Q: What does r2SCAN give for Cd4S3Te (#156) (remark: without LO-TO splitting)?
A: The highest phonon wavenumber at q = 0 (without LO–TO splitting) is 291 1/cm.